Computed values

With LC-ωPBE-D3(BJ)/SMD//B3LYP-D4 with no outer waters and a literature proton hydration energy, we obtain for the dissociation of [Mn(NH3)(H2O)5]³⁺ into [Mn(NH3)(OH)(H2O)4]²⁺ and H⁺ in water (remark: the same calculation in ωB97M-V/SMD missed its lab check; the method's mean absolute error on like measurements is 4.1 log units) an acid dissociation constant (pKa) at 25 °C of -7.2.

With LDA, we obtain for a CuInP2S6-type monolayer of CuInP2S6 (at -4% biaxial strain, relaxed from a polar start, dipole pointing up) (remark: not checked against measurements) a lattice constant of 5.746 Å, a height difference h between the uppermost and lowermost atomic planes of 3.41 Å, an out-of-plane 2D polarisation (positive upwards) of 3.590 pC/m, a change in electrostatic potential from the vacuum below to the vacuum above of 0.406 V and a mean in-plane 2D stress (positive if tensile) of -5.36 N/m.

Calculations on a Zn atom (neighbours O at 1.97, 1.99, 2.00 and 2.03 Å; nearest metal Zn at 2.82 Å; 2.4 Å from the defect) at an O vacancy (charge +1; the missing O was bonded to 2 Ga and 1 Zn; nearest metals Ga at 1.1 Å, Ga at 2.1 Å, Zn at 2.4 Å, Zn at 3.1 Å and Zn at 3.6 Å) in amorphous multicomponent oxide with In, Ga and Zn cations in a mole ratio of 1:3:6 with HSE06 on r2SCAN geometries (remark: not checked against measurements; a learned potential made the glass; the isotropic part lacks core polarization; this form is never the stable one in HSE06) yield a contact hyperfine coupling to the Zn-67 nucleus of -5.7 MHz, a ⁶⁷Zn hyperfine tensor eigenvalue closest to zero of -5.5 MHz, a ⁶⁷Zn hyperfine principal value (intermediate in magnitude) of -5.8 MHz and a largest-magnitude principal value of the ⁶⁷Zn hyperfine tensor of -5.9 MHz.

With DD-RSH-CAM, we obtain for Mg at the Zr position (Mg(Zr)) in baddeleyite (ZrO2) (remark: this charge state isn't settled) a Mg–O nearest-neighbour bond length for charge -2 of 2.05 Å and an off-center displacement of Mg (charge state -2) of 0.09 Å.

Calculations on the band of the umbrella of SiH3 bonded to Si (2 modes per cell) at the reacting site after the step Si2H6(g) → SiH3* + SiH3* (at the two atoms of one dimer (bare Si and bare Si)) on otherwise H-covered Si0.25Ge0.75(001)-2×1 (2.5 nm² cell) with rev-vdW-DF2 (remark: not checked against measurements; the product may have lower forms) yield an infrared intensity per cell for polarization perpendicular to the surface of 190 km/mol.

Calculations on an O atom (bonded to 3 Ga; 2.53 Å from the defect) at interstitial H (charge -1; as a hydroxyl; nearest metals Zn at 2.3 Å, Ga at 2.4 Å, Ga at 2.4 Å, In at 2.8 Å and In at 3.2 Å) in amorphous multicomponent oxide with In, Ga and Zn cations in a mole ratio of 1:3:2 with LAK on r2SCAN geometries (remark: such values missed their lab check; a learned potential made the glass; metals trap two of the electrons, and in HSE06 such forms are almost never as stable as charge +1; includes a lasting rearrangement of the glass) yield an oxygen-17 quadrupolar coupling C_Q of 3.87 MHz.

Calculations on the H-Al pair (H(i)–Al(Si)) in sinoite (Si2N2O) (charge 0, atom: Al with 1 O at 1.70 Å and 3 N at 1.80 to 1.96 Å, part of the defect) with r2SCAN ΔSCF (remark: such values missed their lab check, which had only other elements) yield an Al 2p core-level shift with respect to Al_Si in the -1 charge state of 1.24 eV, an Al 2p initial-state CLS vs. Al_Si (q = -1) of 1.22 eV and an Al 2p XPS shift due to final-state effects (referenced to aluminum substituting for silicon in the -1 charge state) of 0.02 eV.

With harmonic transition-state theory on optB88-vdW//rev-vdW-DF2, we obtain for HfNCl3(ads) → HfNCl2(ads) + Cl(ads) on HfN(100) with mixed Hf/N termination (remark: the same calculation in rev-vdW-DF2 missed its lab check on barriers; the program warned about an electronic state) a decadic logarithm of the forward rate coefficient in s⁻¹ at 200 °C of 6.3, a decadic logarithm of the forward rate coefficient in s⁻¹ at 300 °C of 7.4, a decadic logarithm of the forward rate coefficient in s⁻¹ at 400 °C of 8.2 and a log10 of the site-normalized backward rate constant in s⁻¹ at unit coverages, 300 °C of 10.0.

Experimentally, CoSi (P213) has a work function of 4.87 eV (polycrystal). Calculations on the (301) surface of CoSi (space group P213) (outer planes as cut: Si/Si/Si2/Co at depths of 0.0/0.1/0.3/0.6 Å) with rev-vdW-DF2 (remark: not checked against measurements) yield a vacuum work function of 4.87 eV.

With r2SCAN ΔSCF on r2SCAN+rVV10 geometries, we obtain for a surface O atom (bonded to 2 Zn, and to Ga of the adsorbate; 0.2 Å above the adsorbate-free surface's top heavy atom) beside the adsorbed product of the step O-GaEt2* + H2O → O-GaEt(OH)* + C2H6 (earlier: GaEt3 binds at O-H and loses Et as C2H6) on hydroxylated wurtzite ZnO(0001), with 5.6 bridging OH per nm² (coverage 0.92 per nm²) (remark: its lab check passed, but had no case like this; the slab has an unscreened polarization field; the product may have lower forms) a core-hole screening contribution to the O 1s BE shift relative to the substrate signal of 0.19 eV.

With r2SCAN ΔSCF on HSE06 geometries, we obtain for a Zr atom (bonded to 7 O at 1.99 to 2.60 Å; 2.4 Å from the defect's centre; 3.9 Å into the orthorhombic Hf0.5Zr0.5O2 from the interface) at an O vacancy (charge +2; 1.8 Å into the orthorhombic Hf0.5Zr0.5O2 from the interface) in a stack of layer of (100)-oriented o-Hf0.5Zr0.5O2 with an amorphous SiO2 underlayer (remark: atoms' shifts narrowly missed their lab check; one small model of the interface; the alloy is an ordered stand-in) a core-level Zr 3d binding-energy shift (relative to the mean line inside the orthorhombic Hf0.5Zr0.5O2 without the defect) of 0.13 eV.

With PBEsol on rescaled r2SCAN geometries, we obtain for a free-standing 1.35 nm thick (110) film of W (space group Im-3m) (6 atomic layers) (remark: not checked against measurements) an E − E_bulk per atom at 0 K of 0.522 eV per atom and an excess energy normalized by the nominal surface area at 0 K of 3.56 J m⁻².